Simulation summary

At the DFT (r2SCAN) level, strontium bismuth tantalum oxide (Sr2BiTaO6) [R3, no. 146] shows a self-trapped hole (STH) binding energy of 0.51 eV and a separation between the STH level and the top of the valence band of 1.43 eV. According to DFT (r2SCAN), HgSiF6 (mercury(II) hexafluorosilicate) [R-3, no. 148] has a self-trapped hole (STH) binding energy of 1.24 eV and a separation between the STH level and the top of the valence band of 3.83 eV. According to DFT (r2SCAN), rubidium scandium oxide (RbScO2) [R-3m, no. 166] has a self-trapped hole (STH) binding energy of 0.53 eV and a separation between the STH level and the top of the valence band of 1.75 eV. According to DFT (r2SCAN), Ba3O5Sc2Se [P4/mmm, no. 123] has a self-trapped hole (STH) binding energy of 0.14 eV and a separation between the STH level and the top of the valence band of 1.07 eV. According to DFT (r2SCAN), PON (phosphorus oxynitride) [I-4m2, no. 119] has a self-trapped hole (STH) binding energy of 0.54 eV and a separation between the STH level and the top of the valence band of 1.51 eV. At the r2SCAN+rVV10 level, Cs3ScBr6 [C2/c] shows a self-trapped hole (STH) binding energy of 0.74 eV and a separation between the STH level and the top of the valence band of 2.16 eV. At the r2SCAN+rVV10 level, CsCdCl3 (cesium cadmium chloride) [P63/mmc, no. 194] shows a self-trapped hole (STH) binding energy of 0.52 eV and a separation between the STH level and the top of the valence band of 2.16 eV. According to r2SCAN+rVV10, Cs2HgO2 [I4/mmm] has a self-trapped hole (STH) binding energy of 0.22 eV and a separation between the STH level and the top of the valence band of 0.75 eV. According to DFT (r2SCAN), SrHF (strontium hydride fluoride) [P42/mmc, no. 131] has a self-trapped hole (STH) binding energy of 1.19 eV and a separation between the STH level and the top of the valence band of 3.93 eV. At the DFT (r2SCAN) level, cesium rubidium nickel fluoride (CsRbNiF6) [F-43m, no. 216] shows a self-trapped hole (STH) binding energy of 0.75 eV and a separation between the STH level and the top of the valence band of 1.65 eV. At the DFT (r2SCAN) level, rubidium lanthanum oxide (RbLaO2) [P63/mmc, no. 194] shows a self-trapped hole (STH) binding energy of 0.46 eV and a separation between the STH level and the top of the valence band of 1.29 eV. At the DFT (r2SCAN) level, LiInO2 (lithium indium oxide) [I41/amd, no. 141] shows a self-trapped hole (STH) binding energy of 0.26 eV and a separation between the STH level and the top of the valence band of 1.36 eV. At the DFT (r2SCAN) level, BrCuO2Sr2 [R-3m, no. 166] shows a self-trapped hole (STH) binding energy of 0.50 eV and a separation between the STH level and the top of the valence band of 1.09 eV. According to DFT (r2SCAN), B2CaO6Sn [R-3, no. 148] has a self-trapped hole (STH) binding energy of 0.75 eV and a separation between the STH level and the top of the valence band of 2.02 eV. At the DFT (r2SCAN) level, aluminum rhodium fluoride (AlRhF6) [R-3, no. 148] shows a self-trapped hole (STH) binding energy of 0.91 eV and a separation between the STH level and the top of the valence band of 1.93 eV. At the DFT (r2SCAN) level, tetragonal LiO2Y shows a self-trapped hole (STH) binding energy of 0.45 eV and a separation between the STH level and the top of the valence band of 1.50 eV.